| Crystal | System | Theory | Remark | Net Pt growth per cycle (200 °C) [atoms/nm²] | Net Pt growth per cycle (300 °C) [atoms/nm²] | Net Pt growth per cycle (400 °C) [atoms/nm²] |
|---|---|---|---|---|---|---|
| thermal ALD of Pt on Pt(111) from Pt(CH3)2(cod), then CH3CH2I, then H2 | doses: 10 Pa for 2 s then 100 Pa for 10 s then 100 Pa for 10 s, with 5 s purges, cod: 1,5-cyclooctadiene | a mean-field microkinetic model on RPBE//rev-vdW-DF2 (worse than guessing on published processes) | this model missed its lab check; the precursor already loosens a ligand as it lands; the model has no sink for the precursor's carbon, so any that stays limits growth; no growth of Pt, with solid C favoured; that may be false, as this functional puts deposition too far uphill | 0.00 | 0.00 | 0.00 |